DFT results

| Compound | Case | Theory | Remark | E_pot relative to the resting slab plus the isolated projectile [eV] |
|---|---|---|---|---|
| Br-passivated 2×1 Si(100) surface with each dimer atom capped by a single Br | one impact of a neutral 25 eV H atom, incident along the normal, on a line that passes 0.93 Å from Br 2.1 Å above the top and 0.70 Å from Si at the top, slab at 0 K, at the moment of the greatest force on the projectile | RPBE on r2SCAN geometries | not checked against measurements; one trajectory, not a mean | 4.52 |
| bare Pt(111) | one impact of a neutral 6.8 eV Xe atom, incident at 45° from the normal, on a line that passes 0.92 Å from Pt at the top and 1.05 Å from Pt at the top, slab at 0 K, at the moment of the greatest force on the projectile | RPBE on r2SCAN geometries | not checked against measurements; one trajectory, not a mean | 4.12 |